| crystal | symmetry | case | theory | result |
|---|---|---|---|---|
| dinickel orthosilicate olivine | - | (010) surface, slab: large | learned potential, on a structure that it relaxed and DFT didn't | adsorption energy of OH predicted by a machine-learned interatomic potential on its own optimized structure, with no DFT optimization 1.17 eV |
| calcium silver oxide (CaAg₆O₈) | #225 | (111) surface, slab: large | learned potential, on a structure that it relaxed and DFT didn't | adsorption energy of OH predicted by a machine-learned interatomic potential on its own optimized structure, with no DFT optimization 1.12 eV; adsorption energy of OOH predicted by a machine-learned interatomic potential on its own optimized structure, with no DFT optimization 4.31 eV; adsorption energy of NH₃ predicted by a machine-learned interatomic potential on its own optimized structure, with no DFT optimization -0.81 eV |
| SnTi₃NiMgO₁₀ | #10 | (011) surface, slab: large | learned potential, on a structure that it relaxed and DFT didn't | adsorption energy of OH predicted by a machine-learned interatomic potential on its own optimized structure, with no DFT optimization 1.27 eV |
| lithium iron nickel boride (Li₂Fe₃Ni₁₈B₆) | #166 | (0001) surface | learned potential, on a structure that it relaxed and DFT didn't | adsorption energy of OH predicted by a machine-learned interatomic potential on its own optimized structure, with no DFT optimization -0.83 eV |